Computed values

Rb₂NaRhF₆ [Fm3̄m, #225] was studied in HSE, where its computed band gap equals 4.52 eV.
BaIrSiO6 [P312] was studied in SevenNet-l3i5 (machine-learned potential) (remark: without LO-TO splitting), where its top optical phonon equals 698 cm-1.
Within HSE, Ti₅Ge [Cmmm, #65] (remark: doubtful: it includes the strain energy of another functional's geometry) is found to have an energy of formation of -0.27 eV/atom.
Within DFT-LDA, GaAl₄As₃Bi₂ [R3m, #160] is found to have a volume of 25.5 Å³/atom.
Within DFT-LDA, argutite (germanium oxide) (+1.5% shear strain between [001] and [100]) is found to have a computed smallest direct gap of 1.728 eV. Measurements on unstrained GeO2 (rutile, P42/mnm) find a band gap of 4.68 eV.
Ca₄PtPd [C2/m, #12] was studied in GGA-PBEsol, where its energy of formation equals -0.46 eV/atom.
Within PBEsol+SOC, Sc₁₀CuAu [I4/mmm, #139] is found to have a density of states within about 0.4 eV of the Fermi level of 1.634 states/eV per atom, a largest spin moment on one atom of 0.211 μB and a largest orbital moment on one atom, in size of 0.004 μB.
Within PBE0+SOC, Ba₂AgAuO₄ [C2/m, #12] is found to have a lowest optical phonon at the zone centre (negative if imaginary) of 44.28 cm⁻¹.